Calculated properties

- CH2OH adsorbed on Mo(110) precovered with 12.5 CO per nm², 1.12 nm² cell: rev-vdW-DF2 closest C(ads)–Mo(surf) contact 2.33 Å, closest H(ads)–Mo(surf) contact 2.04 Å, closest O(ads)–Mo(surf) contact 2.21 Å, maximum C–H bond distance in the adsorbate 1.12 Å, d(C–O) in the adsorbate 1.45 Å, d(O–H) in the adsorbate 0.99 Å